rVV10 predicts that ordered ReS₁.₂₅Se₀.₇₅ [P3m1] (on the lattice of W4S5Se3) has a lowest optical phonon at the zone centre (negative if imaginary) of 13.36 cm⁻¹. GGA-PBEsol gives LaB2C2 [P4/mbm] a resistivity at 300 K of 13.9 μΩ cm.